DFT results

Formula & Space group & Case & Functional & Remark & Result \\
\hline
HfTiVN$_3$ & P3m1, #156 & ε$_{biax}$ = +1.6% in the (0001) plane & r2SCAN+SOC & - & density of states within about 0.2 eV of the Fermi energy 0.508 states/eV per atom; total energy per atom referenced to zero strain 6.756 meV atom⁻¹; mean in-plane normal stress in the tension-positive convention 6.751 GPa \\
La3Au & P4/mmm & - & PBEsol & - & density of states within about 0.2 eV of the Fermi energy 1.374 states/eV per atom; Fermi velocity averaged over the Fermi surface 3.033 10⁵ m/s; Hill shear modulus 18.98 GPa; aggregate Young's modulus Y (VRH) 48.61 GPa; C11 66.54 GPa; C12 22.91 GPa \\
SrPt$_3$Zn$_2$ & P6/mmm, #191 & - & PBEsol & - & density of states within about 0.2 eV of the Fermi energy 0.349 states/eV per atom; Hill shear modulus 66.77 GPa; aggregate Young's modulus Y (VRH) 172.9 GPa; C11 225.6 GPa; C12 79.55 GPa; C13 101.7 GPa \\
TiSnTaS$_6$ & P3m1, #156 & - & PBEsol & - & density of states within about 0.2 eV of the Fermi energy 0.322 states/eV per atom \\
LaSbAs & P-6m2 & - & r2SCAN & - & density of states within about 0.2 eV of the Fermi energy 0.595 states/eV per atom; free-carrier plasma energy averaged over all directions 5.888 eV; free-carrier plasma energy in the ab plane 6.619 eV; c-axis unscreened plasma energy 4.051 eV; product of resistivity and electron mean free path, averaged over directions 11.86 10⁻¹⁶ Ω m²; product of resistivity and electron mean free path in the ab plane 9.802 10⁻¹⁶ Ω m² \\
Zr$_2$VSi$_2$Ge & Cmmm, #65 & - & r2SCAN & - & density of states within about 0.2 eV of the Fermi energy 0.635 states/eV per atom; spin polarization near the Fermi level 24.40 %; maximum local spin moment 0.890 μB \\
Ge$_3$C & P3m1, #156 & - & PBEsol & - & density of states within about 0.2 eV of the Fermi energy 0.188 states/eV per atom; Fermi velocity averaged over the Fermi surface 4.813 10⁵ m/s; Hill shear modulus 47.48 GPa; aggregate Young's modulus Y (VRH) 121.8 GPa; C11 137.8 GPa; C12 62.66 GPa \\
SrPtAl$_3$ & I4mm, #107 & - & vdW-DF3-opt1 & - & density of states within about 0.2 eV of the Fermi energy 0.455 states/eV per atom \\
AgCuIn$_2$Bi$_2$ & F222, #22 & - & LDA & - & density of states within about 0.2 eV of the Fermi energy 0.391 states/eV per atom \\
V3NbRu2 & P4/mmm & - & PBEsol & - & density of states within about 0.2 eV of the Fermi energy 1.111 states/eV per atom; Hill shear modulus 72.98 GPa; aggregate Young's modulus Y (VRH) 198.9 GPa; C11 346.6 GPa; C12 214.3 GPa; C13 167.9 GPa \\
ZrTe & Pnma, #62 & cell parameters taken from TiTe & r2SCAN & - & density of states within about 0.2 eV of the Fermi energy 0.445 states/eV per atom \\
La$_4$AsTe$_3$ & Cmmm, #65 & - & vdW-DF-C09 & - & density of states within about 0.2 eV of the Fermi energy 0.486 states/eV per atom \\
Pd$_3$Al$_2$ & I4/mmm, #139 & - & LDA & - & density of states within about 0.2 eV of the Fermi energy 0.323 states/eV per atom \\
Cu2Ga3 & P-3m1 & +1.5% uniaxial strain along [0001] & HSE06 & - & density of states within about 0.2 eV of the Fermi energy 0.323 states/eV per atom; total energy per atom referenced to zero strain 1.250 meV atom⁻¹; axial stress under uniaxial loading (tensile positive) 1.915 GPa \\
RhPtIrAl$_3$ & P4mm, #99 & - & SCAN & - & density of states within about 0.2 eV of the Fermi energy 0.208 states/eV per atom \\
Fe$_2$Ga$_2$Ge & P$\bar{3}$m1, #164 & - & AM05 & not the ground state & density of states within about 0.2 eV of the Fermi energy 1.074 states/eV per atom; spin polarization near the Fermi level -61.99 %; maximum local spin moment 1.296 μB \\
Zr2Ru3IrSi3 & Amm2 & - & PBEsol & - & density of states within about 0.2 eV of the Fermi energy 0.500 states/eV per atom \\
Ir$_2$Pt & Immm, #71 & - & SG4 & - & density of states within about 0.2 eV of the Fermi energy 1.208 states/eV per atom; Fermi velocity averaged over the Fermi surface 4.706 10⁵ m/s; free-carrier plasma energy averaged over all directions 8.254 eV; product of resistivity and electron mean free path, averaged over directions 4.337 10⁻¹⁶ Ω m² \\
MgYPdRh & F-43m & - & PBEsol & doubtful: the average over energy may be far from the value at the Fermi level itself, and can even change the other way & density of states within about 0.2 eV of the Fermi energy 0.479 states/eV per atom \\
Zr$_2$WRh & P4/mmm, #123 & - & r2SCAN & - & density of states within about 0.2 eV of the Fermi energy 0.629 states/eV per atom; Fermi velocity averaged over the Fermi surface 3.975 10⁵ m/s; free-carrier plasma energy averaged over all directions 4.613 eV; free-carrier plasma energy in the ab plane 4.831 eV; c-axis unscreened plasma energy 4.143 eV; product of resistivity and electron mean free path, averaged over directions 12.51 10⁻¹⁶ Ω m² \\
InAl2NAs2 & Cm & on the lattice of InAl2NSb2 & r2SCAN & - & density of states within about 0.2 eV of the Fermi energy 0.291 states/eV per atom \\
Ca2Pd3Si & R-3m & +1% biaxial strain in the (11-20) plane & HSE06 & - & density of states within about 0.2 eV of the Fermi energy 0.189 states/eV per atom; total energy per atom referenced to zero strain 2.113 meV atom⁻¹; mean in-plane normal stress in the tension-positive convention 1.857 GPa \\
PdAuZn & I4mm & +2.25% biaxial strain in the (001) plane, other dimensions held & r2SCAN & - & density of states within about 0.2 eV of the Fermi energy 0.308 states/eV per atom; Fermi velocity averaged over the Fermi surface 8.646 10⁵ m/s; total energy per atom referenced to zero strain 13.60 meV atom⁻¹; mean in-plane normal stress in the tension-positive convention 5.835 GPa \\
Mg4LaGa3 & P4/mmm & - & r2SCAN+SOC & - & density of states within about 0.2 eV of the Fermi energy 0.348 states/eV per atom \\